Computed values

CaBi2Te2S2 [Pnma] | rev-vdW-DF2 | magnetic moment 0.00 μ_B/atom
Fe₃InSnS₂ (iron indium tin sulfide) [R3̄m] | DFT-r2SCAN | magnetic moment 1.00 μ_B/atom
KCo2O4 [P21/m] | DFT-r2SCAN | magnetic moment 0.14 μ_B/atom
Zr-Co-Ni-Al compound ZrCoNiAl [F4̄3m] | DFT-r2SCAN | magnetic moment 0.50 μ_B/atom
HfTaSe (hafnium tantalum selenide) [P4/nmm] | DFT-r2SCAN | magnetic moment 0.00 μ_B/atom
Na₂Te (sodium telluride) [Fm3̄m] | r2SCAN+rVV10 | magnetic moment 0.00 μ_B/atom
YbCo₄P₁₂ (ytterbium cobalt phosphide) [Im3̄] | DFT-r2SCAN (remark: the magnetic order is undecided) | magnetic moment 0.05 μ_B/atom
La₂YGe₆ (lanthanum yttrium germanide) [Pmm2] | DFT-r2SCAN | magnetic moment 0.00 μ_B/atom
Cs₂TiCl₄ (cesium titanium chloride) [Cmcm] | DFT-HSE06 | magnetic moment 0.00 μ_B/atom
K₂EuIO₆ [Fm3̄m] | DFT-r2SCAN (remark: the magnetic order is undecided) | magnetic moment 0.60 μ_B/atom
AlHSe [I2₁2₁2₁] | r2SCAN+rVV10 | magnetic moment 0.00 μ_B/atom
CsGaSnTe₄ (cesium gallium tin telluride) [I222] | r2SCAN+rVV10 | magnetic moment 0.00 μ_B/atom